Compound; Space group; System; Method; Remark; Calculated VBM–CBM gap [eV]; expt.
Hg2SeTe; Pmn21; (100) surface, 13.4 Å film; PBEsol+D3; -; 0.36; -
Sr2MgZnBi4; I-4m2, No. 119; -; DFT (LDA); -; 0.00; -
(100) Rb4GaI5 surface; I4, No. 79; 5.6 Å slab; DFT-HSE06; -; 3.61; -
(001) RhAsS surface; P2_13, No. 198; 14.4 Å slab; MVS; -; 0.50; bulk RhAsS (phase not stated): band gap = 1.2 eV
CdHg2S3; Imm2; (100) surface, 12.4 Å film; HISS; -; 1.93; -
Rb6TeSe5; P31m, No. 157; -; PBEsol+D3(BJ); -; 0.80; -
(100) Sc4Ge2O surface; I4/mmm, No. 139; 8.3 Å slab; DFT-HSE06; -; 0.00; -
(010) NiCu5 surface; Amm2, No. 38; 3.8 Å slab; DFT-HSE06; -; 0.00; -
Hf2TaSe6; R-3, No. 148; two-dimensional crystal, layer count 1; HSEsol; -; 0.00; -
(11-20) BaLa2Co surface; P-3m1, No. 164; 6.1 Å slab; DFT-HSE06; -; 0.00; -
B6AlInSb6As2; Fmm2, No. 42; -; DFT-HSE06; doubtful; 0.20; -
La2Pd2In; P4/mbm, No. 127; -; DFT-HSE06; -; 0.00; -